Computed values

According to PET-OMat-S (machine-learned potential), NiPtGeSi (space group P4mm) has a formation energy of -0.36 eV/atom. At the DFT (PBEsol) level, AlB5N3As3 (space group Cm) shows a formation energy of -0.18 eV/atom. According to PET-OMat-S (machine-learned potential), LuMn6Sn4Ge2 (space group P6/mmm) has a formation energy of -0.24 eV/atom. According to DFT (PBE), CuPtCoRu (space group P4mm) (remark: doubtful: it includes the strain energy of another functional's geometry) has a formation energy of 0.11 eV/atom. According to PET-OMat-S (machine-learned potential), Sn2Au3Ni3 (space group Pm) has a formation energy of -0.05 eV/atom. According to DFT-LDA, RuNiCl6 (space group C2) (remark: doubtful: it includes the strain energy of another functional's geometry) has a formation energy of -0.76 eV/atom. According to revTPSS, WNb2CN2 (space group P3m1) (remark: doubtful: it includes the strain energy of another functional's geometry) has a formation energy of -0.83 eV/atom. According to DFT (PBE), GaAl5N6 (space group P31m) has a formation energy of -1.22 eV/atom. According to MACE-MPA-0 (machine-learned potential), L10 ZnPd has a formation energy of -0.57 eV/atom. According to DFT (PBE), InScO3 (space group P63/mmc) has a formation energy of -2.48 eV/atom. According to TPSS, FeCo2Pd (space group P4mm) (remark: doubtful: it includes the strain energy of another functional's geometry) has a formation energy of 0.03 eV/atom. According to DFT-LDA, TiZrPb2O6 (space group P4/mmm) has a formation energy of -2.71 eV/atom. According to DFT (PBE), In3GaP3Sb (space group Pmm2) (remark: doubtful: it includes the strain energy of another functional's geometry) has a formation energy of -0.20 eV/atom. At the r2SCAN meta-GGA level, Zr2SnBaO6 (space group I-42m) shows a formation energy of -3.06 eV/atom. According to DFT (PBEsol), AlIn2PAs2 (space group I-4m2) (remark: doubtful: it includes the strain energy of another functional's geometry) has a formation energy of -0.26 eV/atom. At the PBE+D3(BJ) level, Al2LuLaO6 (space group P-3m1) (remark: doubtful: it includes the strain energy of another functional's geometry) shows a formation energy of -3.21 eV/atom. According to TPSS, NbVSe4 (space group P-6m2) (remark: doubtful: it includes the strain energy of another functional's geometry) has a formation energy of -0.79 eV/atom. At the DFT (PBEsol) level, TiNbS4 (space group I41/a) shows a formation energy of -0.92 eV/atom. According to WC, Ge3Si3N8 (space group R-3m) (remark: doubtful: it includes the strain energy of another functional's geometry) has a formation energy of -0.66 eV/atom. According to r2SCAN meta-GGA, AgPtZr2 (space group P4/mmm) (remark: doubtful: it includes the strain energy of another functional's geometry) has a formation energy of -0.50 eV/atom. At the PW91 level, Pb5CdTe6 (space group C2/m) shows a formation energy of -0.39 eV/atom. At the rev-vdW-DF2 level, Ni2PAsSe6 (space group Cm) shows a formation energy of -0.14 eV/atom. At the DFT (PBE) level, Sc2O2Se (space group I4/mmm) shows a formation energy of -2.87 eV/atom. At the DFT-LDA level, RePdS2Se2 (space group P3m1) (remark: doubtful: it includes the strain energy of another functional's geometry) shows a formation energy of -0.19 eV/atom. According to DFT (PBEsol), Ru3W4Ta (space group P4/mmm) has a formation energy of 0.07 eV/atom. At the revPBE level, Tl2PdSi2 (space group P-3m1) (remark: doubtful: it includes the strain energy of another functional's geometry) shows a formation energy of 0.22 eV/atom. According to DFT (PBEsol), TiAl4C4 (space group P-3m1) (remark: doubtful: it includes the strain energy of another functional's geometry) has a formation energy of -0.21 eV/atom. According to SevenNet-0 (machine-learned potential), Bi2LiNaF12 (space group R-3m) has a formation energy of -2.12 eV/atom. According to r2SCAN meta-GGA, SnF2 (space group P42/mnm) (remark: doubtful: it includes the strain energy of another functional's geometry) has a formation energy of -2.23 eV/atom. Experiment gives SnF2 (monoclinic, C2/c) a formation enthalpy of -649 kJ/mol. According to DFT-LDA, ScKSTe (space group R3m) has a formation energy of -1.58 eV/atom. At the DFT-LDA level, SrNi2BiP (space group I4mm) (remark: doubtful: it includes the strain energy of another functional's geometry) shows a formation energy of -0.57 eV/atom. At the vdW-DF-cx level, Al3B5N8 (space group Pmm2) (remark: doubtful: it includes the strain energy of another functional's geometry) shows a formation energy of -1.06 eV/atom.